DFT results

According to HSE06 hybrid DFT, N on O's site in ZnTa2O6 (P42/mnm) (site 4f at 0.31 0.31 0) has a (+1/0) donor level above the valence band of 0.81 eV, a (+1/0) donor level below the conduction band of 3.66 eV, a (0/−1) acceptor level above the valence band of 1.43 eV and a (0/−1) acceptor level below the conduction band of 3.04 eV. According to r2SCAN+rVV10 with HSE06 band edges, Te(Hg) in Zn3HgTe4 (Pmn21, No. 31) (remark: further charges may be stable) has a (+2/+1) double donor level above the valence band of 0.03 eV, a (+2/+1) double donor level below the conduction band of 1.62 eV, a (+1/0) donor level above the valence band of 0.23 eV, a (+1/0) donor level below the conduction band of 1.42 eV, a (0/−2) transition level above the valence band of 1.17 eV and a (0/−2) transition level below the conduction band of 0.48 eV. According to HSE06 hybrid DFT, MgCu2SiSe4(105) surface (I-42m, No. 121) (Cu termination above Se and Mg, from the bulk band edges) has a CBM depth below vacuum of 3.6 eV. At the r2SCAN meta-GGA level, Mn2YBaO5(100) surface (P4/mmm, No. 123) (BaYO2 termination above Mn2O3) shows a workfunction of 1.3 eV. At the HSE06 hybrid DFT level, the Al(Si)-Zr(Si) associate in low quartz (silicon dioxide) shows a (0/−1) acceptor level above the valence band of 1.62 eV and a (0/−1) acceptor level below the conduction band of 6.16 eV. At the r2SCAN with HSE06 band edges level, v(O) in CaSiB2O6 (R-3, No. 148) (at the allowed chemical potentials that minimize its formation energy) shows a defect formation energy at mid-gap of 1.82 eV. According to HSE06 hybrid DFT, a random substitutional alloy of InPSb (Sb content 88.9%) (F-43m, No. 216) has a calculated band gap of 0.4 eV. According to r2SCAN meta-GGA, the (100) surface of beta-Al2TiO5 (Cmcm) (ending in Al2TiO5 over Al2TiO5, from the bulk band edges) has an E_vac − E_VBM of 6.8 eV.